HSE06 ΔSCF on r2SCAN geometries gives an As vacancy (V_As) in GaAs (charge +3, atom: As with 4 Ga at 2.39 to 2.50 Å, 4.1 Å from the defect) (remark: such values missed their lab check; one k-point can split like atoms by about 0.3 eV) a core-level As 3d binding-energy shift (relative to the perfect crystal) of 0.79 eV.